Simulation summary

r²SCAN+D3(BJ)-ATM gives CdHfN2 [P3m1] a formation energy of -1.0 eV per atom.
HSE06 gives Ru3GaGe2 [P63/mmc] (remark: doubtful: it includes the strain energy of another functional's geometry) a formation energy of -0.1 eV per atom.
rev-vdW-DF2 predicts that ZnCdTaN3 [Cm] (remark: doubtful: it includes the strain energy of another functional's geometry) has a formation energy of -0.4 eV per atom.
optPBE-vdW predicts that W2Rh2CoAl5 [P-1] (P-1 order) (remark: doubtful: it includes the strain energy of another functional's geometry) has a formation energy of -0.5 eV per atom.
LDA predicts that Pb2CdCl6 [P-31m] (remark: doubtful: it includes the strain energy of another functional's geometry) has a formation energy of -1.2 eV per atom.
BLYP predicts that LiMgPtSb [F-43m] has a formation energy of -0.6 eV per atom.
r²SCAN gives RuPt2Al4 [C2/m] (remark: doubtful: it includes the strain energy of another functional's geometry) a formation energy of -0.6 eV per atom.
HSE06 gives Zr3Nb3Ir2 [Pmm2] a formation energy of -0.5 eV per atom.
MACE-MPA-0 (machine-learned potential) predicts that TiSi3C4 [Amm2] has a formation energy of -0.1 eV per atom.
SevenNet-l3i5 (machine-learned potential) predicts that SnAlF5 [Immm] has a formation energy of -3.0 eV per atom.
MACE-MPA-0 (machine-learned potential) gives BaPO3 [Fm-3m] a formation energy of -2.0 eV per atom.
HSE06 gives ZrN (zirconium nitride) [P-62m] (remark: doubtful: it includes the strain energy of another functional's geometry) a formation energy of -1.6 eV per atom. When ZrN (Fm-3m) is measured, the formation enthalpy is -87 kcal/mol (298 K).